DFT results

the acid dissociation [Co(H$_{2}$O)$_{6}$]²⁺ ⇌ [Co(OH)(H$_{2}$O)$_{5}$]⁺ + H⁺ in water was studied in r2SCAN-D4/SMD//B3LYP-D4 with 12 explicit outer waters (remark: the same calculation in ωB97M-V/SMD missed its lab check; the method's mean absolute error on like measurements is 2.6 log units), where its pKa value at 25 °C equals 4.7.

Within PBE0-D3(BJ)/SMD//B3LYP-D4 with no outer waters and a literature proton hydration energy, the aqueous-phase deprotonation [Fe(NH$_{3}$)$_{3}$(H$_{2}$O)$_{3}$]³⁺ → [Fe(NH$_{3}$)$_{3}$(OH)(H$_{2}$O)$_{2}$]²⁺ + H⁺ (remark: the same calculation in ωB97M-V/SMD missed its lab check; the method's mean absolute error on like measurements is 4.1 log units) is found to have a pKa value at 25 °C of -2.7.

Within PBE0-D3(BJ)/SMD//B3LYP-D4 with no outer waters and a literature proton hydration energy, the aqueous equilibrium [GeCl2(OH)2(H2O)] ⇌ [GeCl2(OH)3]⁻ + H⁺ (remark: the same calculation in ωB97M-V/SMD missed its lab check; the method's mean absolute error on like measurements is 4.1 log units) is found to have a pKa value at 25 °C of -1.5.

the aqueous equilibrium C6H22N4⁴⁺ ⇌ C6H21N4³⁺ + H⁺ (ligand, in any protonation state: triethylenetetramine) was studied in PBE0-D3(BJ)/SMD//B3LYP-D4 with 12 explicit outer waters (remark: the method's mean absolute error on like measurements is 1.6 log units), where its pKa value at 25 °C equals 2.9.

Within ωB97M-V/SMD//B3LYP-D4 with 12 explicit outer waters plus a DLPNO-CCSD(T) correction found without them, the acid dissociation [WO$_{2}$(C$_{2}$H$_{4}$NO$_{2}$)(OH)$_{2}$]⁻ ⇌ [WO$_{3}$(C$_{2}$H$_{4}$NO$_{2}$)(OH)]²⁻ + H⁺ in aqueous solution (ligand, in any protonation state: glycinate) (remark: the same calculation in ωB97M-V/SMD missed its lab check; the method's mean absolute error on like measurements is 1.9 log units) is found to have a pKa value at 25 °C of 8.8.

Within ωB97M-V/C-PCM//B3LYP-D4 with no outer waters and a literature proton hydration energy, the aqueous-phase H⁺ dissociation step from C$_{2}$H$_{3}$O$_{2}$S⁻ to C$_{2}$H$_{2}$O$_{2}$S²⁻ (ligand, in any protonation state: thioglycolate) (remark: the same calculation in ωB97M-V/SMD missed its lab check) is found to have a pKa value at 25 °C of 16.3.

the aqueous equilibrium [Cu(C3H3O4)(H2O)2] ⇌ [Cu(C3H2O4)(H2O)2]⁻ + H⁺ (ligand, in any protonation state: malonate) was studied in DLPNO-CCSD(T)/CBS//B3LYP-D4 plus ωB97M-V/SMD solvation with no outer waters and a literature proton hydration energy (remark: the same calculation in ωB97M-V/SMD missed its lab check; the method's mean absolute error on like measurements is 4.4 log units), where its pKa value at 25 °C equals 9.2.

Within ωB97M-V/SMD//B3LYP-D4 with no outer waters and a literature proton hydration energy, the aqueous equilibrium [Si(C2H3O2)(OH)4]⁻ ⇌ [SiO2(C2H3O2)(OH)]²⁻ + H2O + H⁺ (ligand, in any protonation state: acetate) (remark: this method missed its lab check; the method's mean absolute error on like measurements is 4.1 log units) is found to have a pKa value at 25 °C of 22.9 and a ΔG°_rxn(25 °C) of 130.6 kJ/mol.

the aqueous equilibrium [RuF(H2O)5]²⁺ ⇌ [RuF(OH)(H2O)4]⁺ + H⁺ was studied in ωB97M-V/C-PCM//B3LYP-D4 with no outer waters and a literature proton hydration energy (remark: the same calculation in ωB97M-V/SMD missed its lab check), where its pKa value at 25 °C equals -7.7.

Within r2SCAN-D4/SMD//B3LYP-D4 with 12 explicit outer waters, the dissociation of protonated C$_{5}$H$_{9}$NO$_{4}$ in water (C$_{5}$H$_{10}$NO$_{4}$⁺ ⇌ C$_{5}$H$_{9}$NO$_{4}$ + H⁺) (ligand, in any protonation state: L-glutamate) (remark: the method's mean absolute error on like measurements is 2.0 log units) is found to have a pKa value at 25 °C of 0.5.

the acid dissociation [Pt(NH$_{3}$)(H$_{2}$O)$_{3}$]²⁺ ⇌ [Pt(NH$_{3}$)(OH)(H$_{2}$O)$_{2}$]⁺ + H⁺ in water was studied in PBE0-D3(BJ)/SMD//B3LYP-D4 with 12 explicit outer waters (remark: the same calculation in ωB97M-V/SMD missed its lab check; the method's mean absolute error on like measurements is 2.2 log units), where its pKa value at 25 °C equals 2.3.

Within ωB97M-V/SMD//B3LYP-D4 with 12 explicit outer waters plus a DLPNO-CCSD(T) correction found without them, the reaction [VO(C$_{6}$H$_{5}$O$_{2}$)(OH)(H$_{2}$O)$_{2}$]⁺ ⇌ [VO(C$_{6}$H$_{5}$O$_{2}$)(OH)$_{2}$] + H$_{2}$O + H⁺ in aqueous solution (ligand, in any protonation state: catecholate) (remark: the same calculation in ωB97M-V/SMD missed its lab check; the method's mean absolute error on like measurements is 1.9 log units) is found to have a pKa value at 25 °C of 5.3.

Within r2SCAN-D4/SMD//B3LYP-D4 with no outer waters and a literature proton hydration energy, the aqueous equilibrium [Bi(NH3)2(H2O)6]³⁺ ⇌ [Bi(NH3)2(OH)(H2O)3]²⁺ + 2 H2O + H⁺ (remark: the same calculation in ωB97M-V/SMD missed its lab check; the method's mean absolute error on like measurements is 4.0 log units) is found to have a pKa value at 25 °C of -2.3.

the acid dissociation [Ir(OH)(H$_{2}$O)$_{5}$]²⁺ ⇌ [Ir(OH)$_{2}$(H$_{2}$O)$_{4}$]⁺ + H⁺ in water was studied in PBE0-D3(BJ)/SMD//B3LYP-D4 with 12 explicit outer waters (remark: the same calculation in ωB97M-V/SMD missed its lab check; the method's mean absolute error on like measurements is 2.2 log units), where its pKa value at 25 °C equals 2.0.

the acid dissociation [VO(OH)(H$_{2}$O)$_{4}$]²⁺ ⇌ [VO$_{2}$(H$_{2}$O)$_{4}$]⁺ + H⁺ in water was studied in PBE0-D3(BJ)/SMD//B3LYP-D4 with no outer waters and a literature proton hydration energy (remark: the same calculation in ωB97M-V/SMD missed its lab check; the method's mean absolute error on like measurements is 4.1 log units), where its pKa value at 25 °C equals -9.6.

the dissociation of aqueous [Zr(O$_{2}$)(OH)$_{2}$(H$_{2}$O)$_{2}$] into H⁺ and [Zr(O$_{2}$)(OH)$_{3}$(H$_{2}$O)]⁻ (ligand, in any protonation state: peroxide) was studied in ωB97M-V/SMD//B3LYP-D4 with 12 explicit outer waters (remark: this method missed its lab check; the method's mean absolute error on like measurements is 1.6 log units), where its pKa value at 25 °C equals 4.2 and its ΔG°_rxn(25 °C) equals 24.0 kJ/mol.